formula	symmetry	functional	remark	ΔH$_{mix}$ relative to PbCd$_4$Te$_5$ (Imm2) and PbCd$_4$Se$_5$ (Imm2) [meV/atom]
PbCd4Te2Se3	Cm	GAM	doubtful: the cell and its end members may not have kept one structure	5.02